Calculated properties

ScSbSTe2, Ge-on-Sb substitution in a sheet, 25% Ge substitution by GGA-PBE (remark: doubtful) => work function 4.6 eV
Sc2GaN3 (P-3m1), (10-10) surface, 10.8 Å thick layer by LAK => computed band gap 1.4 eV
ordered Ta0.5Nb0.5As0.25P0.75 (Pmm2) by AM05 (remark: doubtful: it includes the strain energy of another functional's geometry) => energy of formation -1.0 eV per atom
HfTa4C5 (R-3m) by r2SCAN meta-GGA => density of states within about 0.4 eV of the Fermi level 0.272 states/eV per atom
MoP2 (Cmc21), (010) surface, 16.8 Å thick layer by r2SCAN meta-GGA (remark: doubtful: it includes the strain energy of another functional's geometry) => surface energy 1.4 J/m²
L11 NiCu (R-3m), (11-20) surface, 6.3 Å film by MEAM (force field) => surface energy 1.7 J/m²
SnPbF4 (P4/mmm) by GGA-PBEsol => bulk modulus 78 GPa
Ta3N5, (001)-cut slab, ~10 Å thick, outermost Ta replaced by Sb by GGA-PBEsol => computed band gap 0.6 eV
Ta, (001)-cut slab, ~13 Å thick, outermost Ta replaced by Fe by GGA-PBEsol => computed band gap 0.0 eV
cristobalite-type GeO2 (P41212), (001) surface, 11.0 Å thick layer by GGA-PBE => surface energy 1.4 J/m²
tetragonal ZrO2, (100) surface, 9.1 Å thick layer by GGA-PBE => surface energy 1.3 J/m² [measured: ZrO2 (tetragonal, P42/nmc): mean surface energy 0.9 J/m² (powder, nanostructure, surface enthalpy, nanocrystalline, area from XRD crystallite size, oxide melt solution calorimetry)]
Bi3SbSe2Te4 (Cm), Mn-on-Bi substitution (site 3 of 3), 1 of 9 replaced by DFT-LDA (remark: doubtful) => net spin moment of the cell 4 μB
Ag3Bi (Pm-3m), Pb substituting for Bi, 1 in 8 by GGA-PBEsol (remark: doubtful: it includes the strain energy of another functional's geometry) => substitution energy 0.1 eV
Ni3Sn2Sb2 (C2/m), (001) surface, 15.1 Å thick layer by r2SCAN meta-GGA => work function 4.2 eV
ordered Sb2Te1.5S1.5, 2D sheet by DFT-LDA => energy of formation -0.1 eV per atom
ordered SnSi1.5Ge1.5C (Cm) by r2SCAN meta-GGA => density of states within about 0.4 eV of the Fermi level 0.146 states/eV per atom